Simulation summary

Hf3ZrN2 (C2/m), (10-1) surface by the study of adsorption in HSE06 (starting from r2SCAN's structures) => hydrogen adsorption energy calculated with the HSE06 hybrid functional -1.602 eV
Sc$_{2}$Hf$_{3}$N$_{4}$ (P$\bar{3}$m1), (10$\bar{1}$3) surface by the study of adsorption in HSE06 (starting from r2SCAN's structures) => hydrogen adsorption energy calculated with the HSE06 hybrid functional -1.61 eV
InNbO$_{3}$ (C2/m), (001) surface by the study of adsorption in HSE06 (starting from r2SCAN's structures) => hydrogen adsorption energy calculated with the HSE06 hybrid functional 0.56 eV
ZrS (P4/nmm), (001) surface, slab: large by the study of adsorption in HSE06 (starting from r2SCAN's structures) => hydrogen adsorption energy calculated with the HSE06 hybrid functional 0.14 eV